Computed values

Within SCAN, chromium at the copper position in anti-ReO3 copper nitride (8.33% Cr) (remark: doubtful: differences from other cells or methods may come from unequal k-meshes, smearings or other settings) is found to have a maximum spin magnetic moment on a single atom of 3.945 μ_B.
Within LDA+U+SOC, hexagonal CsI<sub>3</sub>Ni (P6<sub>3</sub>/mmc) (remark: not the ground state) is found to have a maximum spin magnetic moment on a single atom of 1.448 μ_B and a maximum absolute local orbital moment of 0.128 μ_B.
Within TASK, BaVS2O8 (R-3) is found to have a maximum spin magnetic moment on a single atom of 2.782 μ_B.
Phosphorus at the oxygen position (next to 6 Sr) in cubic BaO<sub>4</sub>Sr<sub>3</sub> (Pm-3m) (1 in 16) was studied in PBEsol (remark: doubtful: differences from other cells or methods may come from unequal k-meshes, smearings or other settings), where its maximum spin magnetic moment on a single atom equals 0.509 μ_B.
triclinic BCrF<sub>6</sub>Tl (P1) was studied in PBEsol, where its maximum spin magnetic moment on a single atom equals 3.394 μ_B and its median ħω of optical transitions equals 8.250 eV.
A neutral La vacancy in CaLaPTe (R3m) (28-atom cell) was studied in PBEsol (remark: doubtful: differences from other cells or methods may come from unequal k-meshes, smearings or other settings), where its maximum spin magnetic moment on a single atom equals 0.070 μ_B.
A (010)-cut slab of BaFeO<sub>5</sub>Sr<sub>2</sub> (about 12 Å thick (on the ordered crystal's own axes), with S for the outermost O) was studied in HSE06, where its maximum spin magnetic moment on a single atom equals 4.041 μ_B.
Within r2SCAN+SOC, monoclinic CrISe (P2<sub>1</sub>/m) is found to have a maximum spin magnetic moment on a single atom of 3.224 μ_B and a maximum absolute local orbital moment of 0.015 μ_B.
A neutral H vacancy (site 3 of 4) in ZnN2H4Te (P21) (32-atom cell) was studied in LDA (remark: doubtful: differences from other cells or methods may come from unequal k-meshes, smearings or other settings), where its maximum spin magnetic moment on a single atom equals 0.586 μ_B.
Molybdenum at the chromium position (site 1 of 2) in rhombohedral Cr<sub>2</sub>HfN<sub>5</sub>Nb<sub>2</sub> (R3m) (1 in 8) was studied in r2SCAN+rVV10, where its maximum spin magnetic moment on a single atom equals 2.407 μ_B.
Within HSE03, Cu3AgBi2O8 (P-1) is found to have a maximum spin magnetic moment on a single atom of 0.672 μ_B.
Within AK13, tetragonal BeMnSe<sub>2</sub> (P-4m2) is found to have a maximum spin magnetic moment on a single atom of 4.480 μ_B.
Ta substituting for Sc (site 1 of 2) in cubic Sc2O3 (Ia-3) (1 in 16) was studied in PBEsol, where its maximum spin magnetic moment on a single atom equals 0.573 μ_B.
Within r2SCAN+SOC, orthorhombic BaCuMnSe<sub>3</sub>(110) surface (Cmcm) (3.8 Å film) is found to have a maximum spin magnetic moment on a single atom of 4.093 μ_B and a maximum absolute local orbital moment of 0.016 μ_B.
Within r2SCAN+SOC, U3Sb4 (I-43d) is found to have a maximum spin magnetic moment on a single atom of 2.082 μ_B and a maximum absolute local orbital moment of 1.408 μ_B. In the lab, it shows an ordered moment of 1.72 μB (Th3P4 type, for U, U1-4 sites, net moment along [001]).
Within PBEsol, GdNiBi (F-43m) is found to have a maximum spin magnetic moment on a single atom of 6.970 μ_B.
Within r2SCAN, ruthenium at the nickel position in rhombohedral LaNiO<sub>3</sub> (25% Ru) (remark: doubtful) is found to have a maximum spin magnetic moment on a single atom of 1.767 μ_B.
Within PBEsol, Mg5VO6 (C2/m) is found to have a maximum spin magnetic moment on a single atom of 2.287 μ_B.
Within PBEsol, LiNd2O3H (Immm) is found to have a maximum spin magnetic moment on a single atom of 2.876 μ_B.
orthorhombic copper molybdate (Cmcm) was studied in r2SCAN+rVV10, where its maximum spin magnetic moment on a single atom equals 0.710 μ_B.
A neutral vanadium vacancy defect (next to 3 S and 3 Se) in trigonal S<sub>3</sub>SeVW (P3m1) (36-atom cell) was studied in rVV10, where its maximum spin magnetic moment on a single atom equals 0.744 μ_B.
The (110) surface of BaVSn2F8 (P-1) (10.4 Å film) was studied in vdW-DF2, where its maximum spin magnetic moment on a single atom equals 2.659 μ_B.
Tellurium at the chlorine position in tetragonal Bi<sub>2</sub>ClGdO<sub>4</sub> (P4/mmm) (1 in 4) was studied in HSE06 (remark: doubtful), where its maximum spin magnetic moment on a single atom equals 6.841 μ_B.
trigonal I<sub>6</sub>KMnSb (P312) was studied in HSE06, where its maximum spin magnetic moment on a single atom equals 4.706 μ_B.
Within LDA, triclinic H<sub>4</sub>Na<sub>2</sub>NiO<sub>10</sub>Se<sub>2</sub> (P-1) is found to have a maximum spin magnetic moment on a single atom of 1.575 μ_B.
Within r2SCAN, trigonal F<sub>6</sub>Ni<sub>2</sub>Sr (P-31m) is found to have a maximum spin magnetic moment on a single atom of 1.757 μ_B.
Within LDA, triclinic BaF<sub>12</sub>Rh<sub>2</sub> (P-1) is found to have a maximum spin magnetic moment on a single atom of 1.079 μ_B.
orthorhombic Pb<sub>2</sub>U(100) surface (Cmmm) (4.5 Å film) was studied in PBEsol (remark: doubtful: the result may have an error that comes from the set-up or the analysis), where its maximum spin magnetic moment on a single atom equals 1.186 μ_B.
Within HSE06, tetragonal lanthanum cobalt oxyphosphide(100) surface (P4/nmm) (7.8 Å film) (remark: doubtful: a missing or small moment may come from starting with too little spin, or none) is found to have a maximum spin magnetic moment on a single atom of 0.000 μ_B.
orthorhombic BrEuI (Pnma) was studied in r2SCAN+SOC (remark: doubtful), where its maximum spin magnetic moment on a single atom equals 6.597 μ_B and its maximum absolute local orbital moment equals 0.043 μ_B.
The (001) surface of CeNbO4 (I41/a) (5.6 Å film) was studied in TASK, where its maximum spin magnetic moment on a single atom equals 0.993 μ_B.
A neutral molybdenum vacancy defect (site 2 of 2) in hexagonal Mo<sub>3</sub>S<sub>8</sub>W (P-6m2) (48-atom cell) was studied in r2SCAN+rVV10, where its maximum spin magnetic moment on a single atom equals 0.283 μ_B.